Simulation summary

scalar-relativistic Hartree-Fock gives an isolated Co⁰–Pb⁰ atom pair (lowest electronic state found, spin-unrestricted) (remark: unlike r2SCAN's) a net number of unpaired spins (1.3 Å apart) of 5, a net number of unpaired spins (1.4 Å apart) of 5, a net number of unpaired spins (1.5 Å apart) of 5 and a net number of unpaired spins (1.6 Å apart) of 5.

RPBE//rev-vdW-DF2 gives CHCC* → CH* + C2* on Si-terminated NiSi2(111) (remark: the surface itself rearranges; a much lower path may exist) an activation barrier from the adsorbed reactant of 2.04 eV.

scalar-relativistic r²SCAN gives an isolated Na⁰–Re⁰ atom pair (lowest electronic state found, spin-unrestricted) an expectation value of S² (0.6 Å apart) of 2.19, an expectation value of S² (0.7 Å apart) of 2.12, an expectation value of S² (0.8 Å apart) of 2.06, an expectation value of S² (0.9 Å apart) of 2.02, an expectation value of S² (1 Å apart) of 2.03 and an expectation value of S² (1.1 Å apart) of 2.02.

rev-vdW-DF2 gives a 3-atom cobalt nucleus on the clean GaN(10-10) surface (lowest form found, unreacted with the surface) (remark: the same calculation in r2SCAN+rVV10 missed its lab check; a much lower form may have been missed) a binding energy per atom against isolated adatoms (positive if bound) of 1.05 eV, an energy to detach one atom as an isolated adatom of 1.28 eV, an energy per atom relative to the bulk metal of 1.56 eV and a binding energy per atom against free atoms (positive if bound) of 3.61 eV.

r²SCAN+rVV10//rev-vdW-DF2 gives the elementary step CH2OH* + * → CHOH* + H* on Al3Ta(110) with Al termination (remark: not checked against measurements) a reaction energy (each species adsorbed separately) of 1.14 eV.

r²SCAN predicts that the intrinsic stacking fault on (111) in a random fcc Ag0.917Mg0.083 alloy (without segregation) (remark: this method missed its lab check) has a fault energy of 12.8 mJ/m².

BEEF-vdW on rev-vdW-DF2 geometries gives an ordered monolayer of the thiol C10H5F17S (R-SH → RS* + H*, R = 1H,1H,2H,2H-perfluorodecyl, H* on a surface anion) on clean monoclinic WO3(001) (1.84 molecules per nm², 1 per cell) (remark: not checked against measurements; protons moved, so the layer isn't quite the equation's product) a reaction energy per molecule (from the uncoated surface and the gas, negative if favourable) of -1.38 eV.

rev-vdW-DF2 predicts that CoB (space group Pnma) (remark: not checked against measurements) has a formation energy of -0.4 eV per atom.

r²SCAN+rVV10 predicts that ZrO2 (polar orthorhombic, Pca2_1) co-doped with Gd on 6.25% and Ce on 3.12% of cation sites, with charge-compensating vacancies on 1.56% of the O sublattice (stress-free, one quasi-random Zr29Gd2CeO63 cell, uniform polarization reversal through the tetragonal structure) (remark: not checked against measurements) has a switching barrier of 31.7 meV per formula unit, an energy of the reversed state relative to the start, with the dopants left in place of 26.1 meV per formula unit and a spontaneous polarization (half the charge switched along c) of 44.1 μC/cm².

rev-vdW-DF2 predicts that the surface reaction MoCl5_ad → MoCl4_ad + Cl_ad on Si-terminated MoSi2(112) (tetragonal phase) in the presence of 19.4 coadsorbed Mo per nm² (1.24 nm² cell) (remark: this method missed its lab check on clean surfaces' barriers; the saddle has no imaginary mode on a rigid slab; the clean surface's value is doubtful; further bonds break past the saddle) has an energy of the transition state less that on the clean surface, both relative to the gas of -4.66 eV.

HSE06 ΔSCF on r²SCAN geometries predicts that an In atom (with a share of the trapped electrons; neighbours O at 2.07, 2.21, 2.31 and 2.37 Å; nearest metal In at 2.75 Å; 5.71 Å from the defect) at interstitial H (charge -1; as a hydroxyl; nearest metals In at 2.6 Å, In at 2.7 Å, In at 3.0 Å, Zn at 3.0 Å and In at 3.2 Å) in amorphous In-Ga-Zn oxide (In:Ga:Zn = 4:2:3) (remark: not checked against measurements; a learned potential made the glass; metals trap two of the electrons, and in HSE06 such forms are almost never as stable as charge +1; without the cell's charged background, about 0.2 eV higher per unit of positive charge) has a core-level In 3d binding-energy shift (relative to its element's mean in the defect-free film) of -0.23 eV.

scalar-relativistic MP2 predicts that an isolated He⁰–Se⁰ atom pair (lowest electronic state found, classical scattering by the repulsive part of the potential, by centre-of-mass energy) (remark: not checked against measurements) has a momentum-transfer cross section (at 100 eV) of 1.36 Å², a momentum-transfer cross section (at 300 eV) of 0.676 Å², a momentum-transfer cross section (at 1000 eV) of 0.253 Å² and a momentum-transfer cross section (at 3000 eV) of 0.0912 Å².

r²SCAN+rVV10 gives the reaction Si-O + H2O → Si-OH + H-O of one molecule with one Si-O bond in SiO2 with an amorphous structure (at one 1.63 Å bond picked as typical, with the attacked Si bonded to 4 O, and the leaving O to 2 Si at an angle of 142° to the bond, in the product) (remark: a learned potential made the glass) a Bader charge of the attacked Si of 3.26 e, a Bader charge of the leaving O of -1.49 e, a Bader charge of the molecule's O of -1.45 e and a Bader charge of the transferred H of 0.68 e.

r²SCAN + T-matrix and Boltzmann transport predicts that an Y atom occupying a B lattice site in boron nitride (space group F-43m) (neutral, 1e20 defects/cm³) (remark: this method missed its lab check) has a mean phonon-defect scattering rate from the force-constant change alone (3 THz) of 1.8 ns⁻¹, a mean phonon-defect scattering rate from the force-constant change alone (4 THz) of 7.0 ns⁻¹, a mean phonon-defect scattering rate from the force-constant change alone (6 THz) of 73 ns⁻¹, a mean phonon-defect scattering rate from the force-constant change alone (8 THz) of 500 ns⁻¹, a mean phonon-defect scattering rate from the force-constant change alone (12 THz) of 210 ns⁻¹ and a mean phonon-defect scattering rate from the force-constant change alone (16 THz) of 150 ns⁻¹.

ωB97M-V//r²SCAN+rVV10 predicts that pyridine adsorbed on hydroxylated bixbyite Y2O3(111), with 3.1 bridging OH per nm² (coverage 0.52 per nm², intact) (remark: not checked against measurements) has an adsorption energy (negative if bound) of -1.13 eV.

rev-vdW-DF2 on r²SCAN+rVV10 geometries gives one Ne atom in Si2N2O with an amorphous structure (at one cell's lowest site, centred 2.45 Å from the nearest atom of the undisturbed glass, closest contact Ne to O 2.51 Å) (remark: not checked against measurements; a learned potential made the glass) a solution energy (from the free gas, negative if bound) of 0.24 eV.